Crystal	Symmetry	Theory	Result
Bi2InLiCs2	Ibam	r2SCAN+rVV10	electron effective mass m_e* along the a direction 0.33 m_0; electron m* (∥ c) 0.43 m_0; electron effective mass m_e* along the b direction 1.9 m_0
Bi2OSF2	Pmc21	r2SCAN+rVV10	electron effective mass m_e* along the a direction 0.37 m_0; electron effective mass m_e* along the b direction 1.2 m_0; electron m* (∥ c) 2.1 m_0
NbOIBr	C2	r2SCAN+rVV10	electron effective mass m_e* along the b direction 0.47 m_0; electron effective mass m_e* at 2° from c 0.82 m_0; electron eff. mass (2° off the (100) normal) 24 m_0
K4BeO3	P-1	DFT (r2SCAN)	effective electron mass at 11° to the [110] direction 0.51 m_0; effective electron mass at 7° to the [1−10] direction 0.55 m_0; electron effective mass at 8° from the normal to the ab plane 0.56 m_0